Relaxed structures from a DFT study of Mg on Si's site at the Si core of the Frank partial of vacancy type in SiC (P63mc)

They can include metastable forms and reference structures, such as a clean host or a free molecule. Learned potentials proposed many of the starting structures, and made any amorphous part.

The defect in the dipole's cell (C360MgSi359, charge +1, net moment 1 μB), relaxed in r2SCAN:
720
Lattice="15.9459 -19.0004 0.0069 16.0182 19.0004 0.1043 0 0 12.3107" pbc="T T T"
C 15.935 -9.076 0.033
Si 19.472 -8.441 0.045
C 14.191 -6.49 0.046
Si 24.804 -8.035 0.066
C 19.475 -6.554 0.061
Si 15.975 -5.934 0.059
Si 21.228 -5.878 0.068
C 16.02 -4.063 0.086
C 21.233 -4.015 0.082
C 10.707 -3.707 0.061
Si 17.779 -3.444 0.087
Si 22.967 -3.351 0.097
Si 12.544 -3.336 0.089
Si 28.206 -2.322 0.092
C 17.851 -1.568 0.112
C 23.059 -1.486 0.139
Si 16.115 -0.937 0.127
Si 21.291 -0.941 0.11
C 16.127 0.93 0.144
Si 19.509 1.55 0.099
C 8.992 2.868 0.115
C 24.697 3.132 0.125
C 14.294 3.412 0.139
C 19.49 3.419 0.099
Si 10.735 3.75 0.142
Si 21.245 3.99 0.083
Si 16.03 4.058 0.12
C 10.692 5.61 0.108
Si 7.123 5.75 0.065
C 16.012 5.93 0.102
Si 12.459 6.379 0.107
Si 17.771 6.571 0.093
C 7.132 7.659 0.064
C 12.471 8.258 0.092
Si 10.664 8.689 0.084
Si 15.994 9.078 0.085
C 10.668 10.574 0.068
C 12.685 -1.51 0.162
Si 10.976 -0.867 0.217
C 28.181 -0.392 0.18
Si 14.387 1.552 0.176
C 11.043 0.921 0.276
Si 9.224 1.027 0.39
Si 24.313 1.361 0.354
Si 6.364 0.231 1.227
C 8.001 -3.319 1.409
Si 4.468 -2.307 1.43
C 4.506 -0.358 1.359
C 16.794 -16.757 1.491
C 18.625 -14.202 1.529
C 13.235 -14.044 1.522
Si 15.037 -13.492 1.527
C 15.043 -11.574 1.55
C 9.729 -11.089 1.535
Si 13.287 -10.826 1.545
C 7.947 -8.383 1.509
Si 11.514 -8.147 1.544
C 6.168 -5.675 1.483
Si 7.972 -5.223 1.467
C 2.641 -2.905 1.464
Si 0.814 0.317 1.461
Si 22.156 1.54 1.55
C 6.357 2.287 1.482
Si 2.675 2.876 1.482
Si 20.413 -13.518 1.551
C 20.406 -11.587 1.575
Si 18.611 -11 1.564
C 18.598 -9.1 1.579
C 13.265 -8.934 1.56
C 23.929 -8.744 1.603
Si 16.829 -8.461 1.576
Si 22.12 -8.31 1.595
C 16.839 -6.571 1.595
C 22.118 -6.442 1.604
C 11.517 -6.266 1.557
Si 18.604 -5.944 1.602
Si 13.335 -5.833 1.586
Si 23.87 -5.727 1.612
C 18.634 -4.068 1.621
C 13.391 -3.984 1.624
C 23.848 -3.909 1.62
Si 15.171 -3.42 1.628
Si 20.38 -3.414 1.624
Si 9.817 -3.01 1.603
Si 25.5 -2.988 1.609
C 29.137 -2.97 1.62
Si 24.205 -1.144 1.61
C 30.938 -0.316 1.601
C 25.35 0.395 1.586
Si 27.301 0.467 1.581
C 27.38 2.503 1.607
Si 29.203 3.017 1.606
Si 8.043 3.311 1.629
C 22.075 3.381 1.631
Si 23.857 3.832 1.625
Si 18.638 4.057 1.642
C 8.034 5.223 1.615
C 23.928 5.663 1.638
C 13.374 5.844 1.648
C 18.643 5.93 1.632
Si 25.75 6.021 1.626
Si 9.781 6.102 1.64
Si 15.126 6.538 1.64
Si 20.414 6.511 1.623
C 9.802 7.987 1.626
Si 7.987 8.376 1.605
C 15.126 8.423 1.626
C 20.421 8.39 1.617
Si 23.995 8.733 1.622
Si 13.332 8.944 1.627
Si 18.657 9.077 1.619
C 13.323 10.845 1.614
C 18.647 10.973 1.609
Si 11.515 11.306 1.606
Si 22.204 11.417 1.606
Si 16.864 11.63 1.61
C 11.5 13.229 1.598
C 16.851 13.55 1.6
Si 13.235 14.079 1.609
Si 18.647 14.171 1.589
Si 14.994 16.742 1.595
C 15.262 -1.555 1.663
C 20.458 -1.547 1.651
Si 13.538 -0.914 1.697
Si 18.705 -0.942 1.651
C 13.566 0.928 1.725
C 18.711 0.927 1.662
Si 16.961 1.564 1.678
C 11.68 3.325 1.691
C 16.897 3.439 1.659
Si 13.41 3.993 1.675
C 9.949 -1.177 1.786
Si 11.827 1.51 1.788
C 8.766 -0.068 2.04
C 7.289 -0.561 2.612
Si 7.186 -2.51 2.904
Si 3.585 0.304 2.934
C 14.057 -16.698 3.042
Si 15.891 -16.101 3.036
Si 8.849 -7.846 3.048
C 8.833 -5.95 3.024
Si 5.319 -4.948 3.015
C 5.354 -3.005 2.978
C 1.744 -0.329 2.983
C 3.598 2.237 3.011
Si 5.414 2.909 3.031
C 15.92 -14.176 3.062
Si 17.721 -13.558 3.071
Si 12.384 -13.311 3.062
C 17.72 -11.639 3.097
C 12.377 -11.397 3.08
Si 15.945 -10.973 3.092
Si 21.269 -10.886 3.122
Si 10.637 -10.566 3.073
C 15.935 -9.078 3.108
C 21.254 -8.998 3.128
C 10.601 -8.678 3.079
Si 14.178 -8.369 3.102
Si 19.474 -8.439 3.123
Si 24.805 -8.046 3.146
C 14.191 -6.491 3.123
C 19.478 -6.55 3.138
C 24.808 -6.178 3.147
Si 15.975 -5.934 3.135
Si 21.234 -5.875 3.143
Si 10.66 -5.571 3.095
Si 26.527 -5.268 3.149
C 10.707 -3.707 3.138
Si 28.185 -2.35 3.146
Si 29.999 0.346 3.133
Si 24.804 1.227 3.136
Si 26.582 3.308 3.145
C 5.39 4.873 3.082
Si 7.124 5.749 3.143
C 7.132 7.658 3.142
C 10.671 10.569 3.149
C 21.306 10.847 3.147
Si 19.542 11.586 3.145
C 14.159 13.481 3.147
C 19.536 13.504 3.13
Si 15.941 14.179 3.139
C 15.923 16.108 3.13
Si 17.746 16.746 3.108
C 16.019 -4.063 3.162
C 21.248 -4.004 3.154
Si 17.777 -3.443 3.16
Si 12.543 -3.336 3.166
Si 22.99 -3.339 3.151
C 26.496 -3.329 3.151
C 17.845 -1.568 3.179
C 12.684 -1.51 3.239
C 23.156 -1.424 3.154
Si 16.111 -0.937 3.199
Si 21.361 -0.92 3.166
C 28.098 -0.278 3.173
C 16.122 0.929 3.215
C 21.387 0.927 3.177
Si 19.577 1.56 3.187
C 8.992 2.869 3.192
C 24.652 3.033 3.158
C 14.294 3.412 3.216
C 19.492 3.424 3.183
Si 10.735 3.75 3.22
Si 21.235 4.007 3.172
Si 16.03 4.059 3.198
C 26.585 5.225 3.164
C 10.692 5.609 3.186
C 16.013 5.93 3.18
C 21.274 5.861 3.167
Si 12.46 6.377 3.184
Si 23.067 6.351 3.163
Si 17.771 6.571 3.172
C 23.076 8.216 3.161
C 12.473 8.255 3.169
C 17.773 8.461 3.161
Si 10.666 8.685 3.163
Si 21.32 8.961 3.157
Si 15.995 9.076 3.163
C 15.981 10.976 3.151
Si 14.182 11.547 3.153
Si 10.976 -0.867 3.295
Si 14.385 1.553 3.25
C 11.044 0.921 3.353
Si 9.224 1.028 3.467
Si 6.367 0.231 4.304
C 4.51 -0.357 4.435
Si 7.973 -5.223 4.545
C 8.001 -3.318 4.487
C 2.644 -2.906 4.54
Si 4.47 -2.307 4.507
Si 0.825 0.321 4.533
C 16.799 -16.755 4.569
C 18.626 -14.201 4.606
C 13.237 -14.046 4.601
Si 15.04 -13.491 4.604
Si 20.415 -13.517 4.629
C 15.042 -11.575 4.626
C 9.733 -11.103 4.608
Si 18.611 -10.999 4.641
Si 13.286 -10.828 4.622
C 13.265 -8.936 4.634
C 7.948 -8.385 4.588
Si 11.515 -8.146 4.621
C 11.518 -6.265 4.634
C 6.169 -5.675 4.561
C 6.358 2.288 4.56
Si 2.681 2.878 4.559
C 20.406 -11.587 4.654
C 18.599 -9.099 4.656
C 23.929 -8.744 4.684
Si 16.829 -8.461 4.652
Si 22.12 -8.31 4.672
C 16.839 -6.572 4.671
C 22.118 -6.441 4.681
Si 18.603 -5.944 4.678
Si 13.335 -5.833 4.663
Si 23.869 -5.727 4.681
C 18.633 -4.069 4.693
C 13.391 -3.984 4.701
C 23.846 -3.909 4.683
Si 15.171 -3.42 4.704
Si 20.378 -3.413 4.687
Si 9.818 -3.009 4.681
Si 25.496 -2.987 4.688
C 29.128 -2.944 4.686
C 15.262 -1.555 4.738
C 20.455 -1.547 4.681
Si 24.199 -1.144 4.696
Si 18.703 -0.941 4.706
C 30.927 -0.315 4.665
C 25.323 0.407 4.707
Si 27.259 0.516 4.696
C 18.706 0.927 4.716
Si 16.958 1.564 4.74
C 27.382 2.506 4.691
Si 29.212 3.023 4.685
Si 8.043 3.312 4.707
C 16.895 3.439 4.737
C 22.073 3.382 4.714
Si 23.857 3.823 4.698
Si 18.637 4.057 4.725
C 8.035 5.223 4.694
C 23.93 5.655 4.687
C 13.374 5.844 4.727
C 18.642 5.93 4.712
Si 25.753 6.001 4.709
Si 9.781 6.102 4.718
Si 15.127 6.537 4.718
Si 20.412 6.511 4.708
C 9.802 7.987 4.704
Si 7.987 8.376 4.685
C 15.126 8.423 4.705
C 20.42 8.39 4.699
Si 23.996 8.729 4.7
Si 13.332 8.942 4.705
Si 18.657 9.076 4.698
C 13.322 10.841 4.692
C 18.647 10.973 4.687
Si 11.514 11.304 4.691
Si 22.205 11.416 4.685
Si 16.865 11.628 4.687
C 11.498 13.23 4.69
C 16.854 13.548 4.676
Si 13.233 14.077 4.682
Si 18.65 14.17 4.666
Si 14.997 16.741 4.667
Si 13.539 -0.914 4.774
C 13.566 0.928 4.801
Si 22.141 1.54 4.805
C 11.68 3.325 4.769
Si 13.41 3.993 4.753
C 9.949 -1.177 4.864
Si 11.827 1.51 4.865
C 8.766 -0.067 5.117
C 7.289 -0.561 5.69
Si 7.187 -2.51 5.982
Si 3.589 0.305 6.008
Si 24.287 1.351 5.961
C 14.064 -16.693 6.121
Si 15.902 -16.095 6.116
C 15.922 -14.173 6.14
Si 17.723 -13.556 6.149
Si 12.386 -13.3 6.143
Si 10.64 -10.565 6.148
Si 8.849 -7.847 6.126
C 8.834 -5.95 6.102
Si 5.319 -4.948 6.093
C 5.354 -3.004 6.056
C 1.751 -0.327 6.055
C 3.6 2.238 6.089
Si 5.415 2.91 6.109
C 17.721 -11.639 6.174
C 12.384 -11.389 6.159
Si 15.945 -10.973 6.169
Si 21.269 -10.884 6.201
C 15.935 -9.078 6.185
C 21.255 -8.994 6.208
C 10.602 -8.677 6.153
Si 14.177 -8.369 6.178
Si 19.472 -8.44 6.201
Si 24.803 -8.036 6.227
C 19.474 -6.554 6.216
C 14.191 -6.491 6.198
C 24.804 -6.161 6.226
Si 15.975 -5.934 6.212
Si 21.227 -5.878 6.218
Si 10.66 -5.57 6.173
Si 26.519 -5.247 6.238
C 16.02 -4.063 6.238
C 21.23 -4.015 6.225
C 10.707 -3.707 6.216
Si 17.779 -3.444 6.235
Si 12.544 -3.336 6.244
Si 22.963 -3.35 6.207
C 26.482 -3.291 6.242
Si 28.188 -2.362 6.227
C 17.851 -1.568 6.247
C 23.055 -1.484 6.172
Si 21.286 -0.94 6.222
C 28.092 -0.279 6.211
Si 30.052 0.361 6.213
C 24.701 3.116 6.198
Si 26.547 3.312 6.22
C 5.391 4.874 6.16
C 26.606 5.235 6.244
Si 7.124 5.75 6.221
Si 23.072 6.334 6.238
C 7.132 7.659 6.221
C 23.078 8.204 6.236
C 12.471 8.257 6.247
C 17.772 8.461 6.239
Si 10.664 8.688 6.242
Si 21.322 8.957 6.236
Si 15.995 9.076 6.241
C 10.667 10.573 6.23
C 21.308 10.845 6.226
C 15.981 10.976 6.229
Si 14.183 11.546 6.227
Si 19.543 11.585 6.223
C 14.163 13.48 6.216
C 19.536 13.504 6.208
Si 15.944 14.177 6.213
C 15.928 16.107 6.199
Si 17.75 16.746 6.182
C 12.685 -1.51 6.317
Si 16.114 -0.936 6.272
C 16.125 0.93 6.288
C 21.214 0.898 6.276
Si 14.386 1.552 6.325
Si 19.499 1.55 6.275
C 8.992 2.869 6.27
C 14.293 3.412 6.294
C 19.486 3.42 6.266
Si 10.735 3.75 6.298
Si 21.241 3.991 6.26
Si 16.029 4.058 6.276
C 10.692 5.609 6.264
C 21.276 5.848 6.251
C 16.012 5.93 6.259
Si 12.459 6.379 6.263
Si 17.77 6.571 6.251
Si 10.977 -0.867 6.372
C 11.043 0.921 6.43
Si 9.224 1.028 6.545
Si 6.366 0.231 7.383
C 4.507 -0.357 7.514
C 16.8 -16.754 7.65
C 6.169 -5.675 7.639
Si 7.973 -5.223 7.623
C 8.001 -3.318 7.565
C 2.642 -2.905 7.618
Si 4.469 -2.306 7.585
Si 0.836 0.32 7.607
C 6.358 2.288 7.638
Si 2.681 2.879 7.639
C 18.627 -14.199 7.684
C 13.237 -14.041 7.68
Si 15.043 -13.49 7.685
Si 20.415 -13.516 7.707
C 15.044 -11.573 7.704
C 20.406 -11.586 7.731
C 9.729 -11.091 7.681
Si 18.611 -10.999 7.719
Si 13.291 -10.82 7.699
C 18.597 -9.101 7.734
C 13.266 -8.93 7.711
Si 16.828 -8.462 7.73
C 7.947 -8.386 7.664
Si 22.124 -8.299 7.749
Si 11.515 -8.146 7.698
C 16.836 -6.573 7.749
C 11.517 -6.265 7.711
Si 13.335 -5.833 7.74
C 29.147 -2.974 7.744
C 30.963 -0.312 7.737
C 23.91 0.765 7.71
Si 18.649 14.17 7.744
Si 15.007 16.739 7.738
C 23.929 -8.738 7.762
C 22.124 -6.425 7.758
Si 18.599 -5.947 7.756
Si 23.877 -5.687 7.759
C 18.626 -4.074 7.772
C 13.392 -3.984 7.778
C 23.851 -3.848 7.759
Si 15.173 -3.42 7.782
Si 20.371 -3.427 7.769
Si 9.818 -3.009 7.758
Si 25.479 -2.849 7.767
C 15.267 -1.555 7.815
C 20.434 -1.564 7.769
Si 23.914 -1.069 7.765
Si 18.688 -0.947 7.79
Si 27.581 0.551 7.81
C 18.672 0.921 7.814
Si 22.106 1.456 7.794
Si 16.939 1.562 7.831
C 27.369 2.499 7.774
Si 29.228 3.031 7.773
Si 8.043 3.312 7.785
C 11.68 3.325 7.847
C 22.11 3.313 7.783
C 16.892 3.438 7.817
Si 23.887 3.801 7.761
Si 13.408 3.993 7.831
Si 18.635 4.056 7.804
C 8.035 5.223 7.772
C 23.932 5.644 7.769
C 13.373 5.845 7.804
C 18.642 5.929 7.792
Si 25.756 6.019 7.777
Si 9.781 6.103 7.796
Si 15.125 6.539 7.796
Si 20.415 6.506 7.787
C 9.801 7.989 7.782
Si 7.986 8.38 7.763
C 15.124 8.425 7.782
C 20.421 8.386 7.777
Si 23.995 8.727 7.776
Si 13.33 8.947 7.783
Si 18.658 9.076 7.776
C 13.321 10.848 7.77
C 18.648 10.972 7.765
Si 11.512 11.314 7.769
Si 22.205 11.417 7.762
Si 16.865 11.629 7.765
C 11.498 13.241 7.766
C 16.852 13.55 7.754
Si 13.24 14.075 7.752
C 9.95 -1.177 7.942
Si 13.541 -0.914 7.851
C 13.566 0.928 7.877
Si 11.827 1.51 7.941
C 8.767 -0.068 8.195
C 7.29 -0.561 8.768
C 5.354 -3.004 9.133
Si 7.186 -2.51 9.06
C 1.745 -0.327 9.139
Si 3.585 0.305 9.09
C 14.05 -16.7 9.205
Si 15.888 -16.099 9.199
C 15.922 -14.174 9.219
Si 17.722 -13.557 9.227
Si 12.393 -13.28 9.225
C 12.392 -11.373 9.236
Si 15.947 -10.971 9.248
Si 10.64 -10.564 9.225
C 10.602 -8.676 9.231
Si 8.849 -7.847 9.203
C 8.834 -5.95 9.179
Si 5.318 -4.947 9.171
C 28.276 -0.396 9.175
C 3.599 2.238 9.168
Si 5.414 2.91 9.187
C 5.39 4.874 9.238
C 17.721 -11.639 9.252
Si 21.269 -10.881 9.278
C 15.935 -9.077 9.263
C 21.255 -8.989 9.284
Si 14.177 -8.367 9.257
Si 19.47 -8.442 9.278
Si 24.801 -8.024 9.302
C 19.471 -6.557 9.294
C 14.19 -6.49 9.277
C 24.802 -6.141 9.301
Si 15.974 -5.935 9.29
Si 21.223 -5.883 9.299
Si 10.66 -5.571 9.25
Si 26.516 -5.217 9.304
C 16.018 -4.064 9.317
C 21.221 -4.029 9.31
C 10.708 -3.707 9.293
Si 17.777 -3.447 9.316
Si 22.95 -3.367 9.309
Si 12.545 -3.336 9.322
C 26.479 -3.241 9.3
Si 28.229 -2.335 9.274
C 17.848 -1.572 9.335
C 22.994 -1.536 9.313
Si 21.261 -0.963 9.322
Si 30.047 0.332 9.297
C 21.266 0.885 9.331
Si 24.691 1.352 9.296
Si 19.518 1.545 9.343
C 8.993 2.868 9.348
C 24.72 3.156 9.306
C 19.498 3.414 9.338
Si 26.567 3.393 9.339
Si 21.262 3.968 9.326
C 26.608 5.294 9.302
C 10.692 5.61 9.341
Si 7.123 5.751 9.298
C 21.284 5.831 9.321
C 16.01 5.932 9.336
Si 23.078 6.327 9.316
Si 12.458 6.38 9.34
Si 17.769 6.572 9.328
C 7.131 7.66 9.298
C 23.08 8.2 9.314
C 12.469 8.26 9.325
C 17.771 8.462 9.316
Si 10.661 8.691 9.319
Si 21.325 8.957 9.312
Si 15.994 9.078 9.318
C 10.664 10.578 9.305
C 21.309 10.845 9.303
C 15.98 10.979 9.307
Si 14.182 11.553 9.307
Si 19.543 11.585 9.301
C 14.16 13.489 9.298
C 19.536 13.504 9.286
Si 15.942 14.181 9.292
C 15.925 16.11 9.28
Si 17.747 16.747 9.262
C 12.688 -1.51 9.395
Si 16.112 -0.938 9.355
C 16.11 0.928 9.372
Si 14.378 1.552 9.406
C 14.291 3.412 9.372
Si 10.735 3.75 9.376
Si 16.026 4.059 9.354
Si 10.978 -0.867 9.45
C 11.046 0.921 9.508
Si 9.225 1.027 9.622
Si 6.365 0.231 10.461
C 8.001 -3.318 10.642
C 4.506 -0.357 10.593
C 16.795 -16.757 10.727
C 7.947 -8.386 10.742
C 6.169 -5.675 10.716
Si 7.972 -5.223 10.7
C 2.641 -2.905 10.697
Si 4.468 -2.306 10.664
Si 0.818 0.318 10.696
C 6.357 2.287 10.716
Si 2.676 2.877 10.717
C 18.625 -14.201 10.762
C 13.248 -14.021 10.756
Si 15.041 -13.483 10.763
Si 20.413 -13.517 10.784
C 15.049 -11.566 10.783
C 20.406 -11.586 10.808
C 9.731 -11.09 10.763
Si 18.61 -11 10.798
Si 13.293 -10.818 10.779
C 18.597 -9.101 10.812
C 13.267 -8.928 10.791
C 23.929 -8.737 10.836
Si 16.827 -8.462 10.808
Si 22.124 -8.299 10.828
Si 11.515 -8.146 10.777
C 16.836 -6.573 10.827
C 22.125 -6.424 10.838
C 11.517 -6.265 10.79
Si 18.599 -5.948 10.835
Si 13.335 -5.833 10.819
Si 23.88 -5.686 10.846
Si 9.818 -3.01 10.836
Si 25.493 -2.852 10.849
C 29.134 -2.942 10.839
C 30.941 -0.319 10.836
Mg 27.252 0.522 10.806
C 8.034 5.223 10.849
Si 7.986 8.38 10.838
C 20.422 8.386 10.85
C 13.32 10.849 10.847
C 18.647 10.973 10.842
Si 11.512 11.317 10.839
Si 22.205 11.417 10.84
Si 16.864 11.63 10.843
C 11.497 13.244 10.829
C 16.851 13.551 10.832
Si 13.233 14.094 10.836
Si 18.648 14.171 10.822
Si 14.997 16.743 10.824
C 18.626 -4.074 10.854
C 13.392 -3.984 10.857
C 23.858 -3.847 10.854
Si 15.173 -3.42 10.862
Si 20.371 -3.427 10.855
C 15.267 -1.555 10.898
C 20.434 -1.563 10.877
Si 23.919 -1.073 10.858
Si 13.541 -0.914 10.931
Si 18.689 -0.947 10.879
C 23.943 0.764 10.914
C 18.675 0.921 10.879
Si 22.118 1.458 10.858
Si 16.941 1.562 10.901
C 27.331 2.694 10.855
Si 29.167 3.036 10.854
Si 8.043 3.311 10.862
C 11.68 3.325 10.925
C 22.113 3.312 10.865
C 16.893 3.438 10.89
Si 23.891 3.801 10.869
Si 13.408 3.993 10.909
Si 18.637 4.056 10.874
C 23.934 5.644 10.86
C 13.373 5.845 10.882
C 18.643 5.929 10.864
Si 25.758 6.018 10.862
Si 9.78 6.103 10.873
Si 15.125 6.539 10.874
Si 20.416 6.505 10.855
C 9.801 7.989 10.859
C 15.124 8.425 10.86
Si 23.996 8.728 10.854
Si 13.33 8.948 10.861
Si 18.658 9.076 10.852
C 9.95 -1.177 11.019
C 13.566 0.928 10.961
Si 11.827 1.51 11.022
C 8.767 -0.068 11.273
C 7.289 -0.561 11.845
Si 7.186 -2.51 12.137
Si 5.318 -4.947 12.249
C 5.353 -3.004 12.211
C 1.742 -0.328 12.219
Si 3.582 0.304 12.168
C 3.597 2.237 12.245
C 14.04 -16.707 12.272
Si 15.876 -16.107 12.269
C 15.918 -14.178 12.296
Si 17.718 -13.56 12.305
Si 12.385 -13.29 12.297
C 17.72 -11.64 12.331
C 12.387 -11.379 12.312
Si 15.947 -10.971 12.327
Si 10.64 -10.564 12.306
C 10.601 -8.676 12.31
Si 14.177 -8.368 12.337
Si 8.849 -7.846 12.28
C 8.833 -5.949 12.257
Si 10.66 -5.571 12.328
Si 5.413 2.909 12.264
C 5.39 4.873 12.315
Si 17.744 16.747 12.341
Si 21.269 -10.884 12.354
C 21.255 -8.994 12.36
C 24.806 -6.161 12.379
Si 26.523 -5.241 12.374
C 26.492 -3.293 12.373
Si 29.975 0.315 12.382
C 21.231 0.899 12.385
Si 26.549 3.36 12.39
C 26.595 5.278 12.414
C 21.278 5.847 12.391
Si 23.074 6.336 12.395
C 23.079 8.206 12.394
C 17.772 8.461 12.393
Si 21.323 8.958 12.388
C 21.308 10.846 12.38
C 15.98 10.979 12.384
Si 14.181 11.553 12.383
Si 19.542 11.585 12.378
C 14.157 13.489 12.376
C 19.535 13.504 12.363
Si 15.94 14.182 12.371
C 15.922 16.109 12.362
